Computed values

We ran PBEsol+DMFT on tetragonal Mn2FeB2 (space group P4/mbm) and found that its max. long-lived d moment (PM state) is 1.277 μB and its largest instantaneous d-electron local moment is 2.271 μB.

When Co2CuAl2 (space group I4/mmm) is calculated with PBEsol+DMFT, the max. long-lived d moment (PM state) is 0.558 μB, the largest instantaneous d-electron local moment is 1.464 μB and the effective mass enhancement is 2.056.